DFT results

Calculations on Cu2InCoSe4 [I-42m] with r2SCAN meta-GGA yield a net magnetic moment μ of 0.28 μB/atom. Calculations on Y2Co2Te [P-6m2] with HSE06 hybrid DFT yield a net magnetic moment μ of 0.44 μB/atom. With optB88-vdW, we obtain for SrCaMn4Ge4 [Cmmm] a net magnetic moment μ of 1.19 μB/atom. Calculations on orthorhombic CuPdPtFe [F222] with HSE06 hybrid DFT yield a net magnetic moment μ of 1.06 μB/atom. With r2SCAN meta-GGA, we obtain for rhombohedral CoFe₃MnSc [R3m] a net magnetic moment μ of 2.00 μB/atom. Calculations on cubic GaMn [Pm3̄m] with r2SCAN+SOC yield a net magnetic moment μ of 1.73 μB/atom. With PBEsol+SOC, we obtain for Mn6SiGe2 [P-62m] a net magnetic moment μ of 1.80 μB/atom. Calculations on tetragonal Co₂TbB₂ [I4/mmm] with HSE06 hybrid DFT (remark: not the ground state) yield a net magnetic moment μ of 1.19 μB/atom. With HSE03, we obtain for rhombohedral Zn₄Mn₂MgO₇ [R3m] (remark: not the ground state) a net magnetic moment μ of 0.71 μB/atom. Calculations on cubic Ni₂SrBaO₆ [Fm3̄m] with TM (remark: doubtful) yield a net magnetic moment μ of 0.20 μB/atom. Calculations on rhombohedral CrCuSe₂ [R3m] (at 15 GPa) with HSE06 hybrid DFT yield a net magnetic moment μ of 0.75 μB/atom. Calculations on V4SiSe8 [F-43m] with r2SCAN meta-GGA yield a net magnetic moment μ of 0.31 μB/atom.